Computed values

r²SCAN+rVV10 gives a free-standing (001) film of 6 cation layers cut from polar orthorhombic (Pca21) HfO2 (polar axis c, 1×2 cell, with 2 × (OH⁻ added on the positive face and H⁺ added on the negative face), doped with 2 N for O and 1 O vacancy per 52 Å² cell, dopants in the outermost cation layer at the polarization's positive face) (remark: not checked against measurements; includes a lasting rearrangement of the host; sensitive to the arrangement of H) a change in vacuum-level discontinuity on dopant incorporation (surface with positive polarization charge minus surface with negative polarization charge) of 0.16 eV. r²SCAN on r²SCAN+rVV10 geometries gives a free-standing (101) slab of tetragonal (P42/nmc) HfO2 with 6 cation layers (indexed on a 3.6 × 3.6 × 5.2 Å cell, with 2 H2O taken up on each face, doped with 2 Al for Hf and 1 O vacancy per 45 Å² cell, dopants in the second cation layer at the face with the lower vacuum level before doping) (remark: not checked against measurements; includes the doped film's leaving its phase; sensitive to the arrangement of H) a doping-induced change in the work function difference between faces (initially higher vacuum-level face minus initially lower) of 2.58 eV. r²SCAN on r²SCAN+rVV10 geometries predicts that a vacuum-separated ZrO2 (111) slab containing 6 cation planes and constructed from the non-centrosymmetric orthorhombic structure (space group Pca2_1) (polar axis c, with 1 × (OH⁻ added on the positive face and H⁺ added on the negative face), doped with 2 N for O and 1 O vacancy per 46 Å² cell, dopants in the outermost cation layer at the polarization's negative face) (remark: not checked against measurements; includes a lasting rearrangement of the host; sensitive to the arrangement of H) has a change in vacuum-level discontinuity on dopant incorporation (surface with positive polarization charge minus surface with negative polarization charge) of -0.23 eV. LDA on r²SCAN+rVV10 geometries gives a free-standing (001) film of 6 cation layers cut from monoclinic (P21/c) Hf0.5Zr0.5O2 (Hf and Zr in alternate planes, 2×1 cell, bare, doped with 2 Y for Hf and 1 O vacancy per 53 Å² cell, dopants in the middle layers) (remark: not checked against measurements; its sign can depend on which middle layer the dopants took) a doping-induced change in the work function difference between faces (initially higher vacuum-level face minus initially lower) of 0.11 eV.